| Formula | System | Functional | Remark | Excess specific resistance relative to the clean boundary [fΩ m²] | Specific resistance (resistance × area) [fΩ m²] | Electron reflection coefficient R (mean) [%] | Landauer conductance per unit area [×10¹⁵ S/m²] |
|---|---|---|---|---|---|---|---|
| N at the symmetric (11-21)[1-100] tilt GB in Ru (hcp) | interstitial, 2.39 solute atoms per nm² | LAK + Landauer transport | the same calculation in r2SCAN missed its lab check on pure metals' clean boundaries; may not be converged | 0.112 | 0.510 | 44.5 | 0.8722 |
| NiAl (CsCl-type) Σ9[1-10](221) STGB with S on Ni sites | 1.35 solute atoms per nm² | r²SCAN + Landauer transport | this method missed its lab check on pure metals' clean boundaries; a lower structure may exist; may not be converged | 0.1 | 1.22 | 56.4 | 0.4627 |